Computed values

step in which adsorbed CH2C(CH)CH2O and adsorbed O react to give adsorbed CH2C(C)CH2O and adsorbed OH on Ru(10-15)
functional: rev-vdW-DF2
remark: this method missed its lab check
activation barrier from the separately adsorbed reactants: 1.18 eV

MoO2Br2* + AlH3* → AlH3Br* + MoO2Br* on Mo(110)
functional: r²SCAN+rVV10//rev-vdW-DF2
remark: the same calculation in rev-vdW-DF2 missed its lab check; the path may rise further; only an estimate, as no saddle converged
activation barrier from the separately adsorbed reactants: 0.83 eV